TaAu (P4/nmm) / LDA (remark: doubtful) / mean magnitude of the group velocity on the Fermi surface: 5.085 10⁵ m/s
In2AlGaSe6 (P1) / evGW@r2SCAN / calculated bandgap energy: 2.49 eV
In4BAs5 (Imm2) / r2SCAN+SOC (remark: doubtful: the gap is so narrow that the bands may be crossed or inverted) / calculated bandgap energy: 0.04 eV
HfZr3N (Pm-3m) / PBEsol / volume: 18.2 Å^3/atom
KAgBiCl6 (C2) / LDA / volume: 28.1 Å^3/atom
Li2TaBiO6 (R3), +0.5% biaxial strain in the (0001) plane / MACE-MPA-0 (machine-learned potential) / energy relative to the unstrained structure: 0.337 meV per atom / half-trace of the in-plane stress tensor (compression negative): 0.911 GPa
GaAl2P2Sb (Imm2), on the lattice of GaAl2P2As / HSE06 / calculated bandgap energy: 1.41 eV
Bi3ScSe3Te3 (R3m) / PET-MAD-S 1.6+D3(BJ) (machine-learned potential) / formation energy per atom: -0.65 eV per atom